monoclinic In3 Pt2 Y2 (C2/m), neutral indium-on-platinum antisite defect, cell size N_atoms = 28
functional: HSE06
average DOS within approximately ±0.4 eV of the Fermi level: 0.460 states/eV per atom

tetragonal Ga5 La1 Rh1 (P4/mmm)
functional: HSE12s
average DOS within approximately ±0.4 eV of the Fermi level: 0.268 states/eV per atom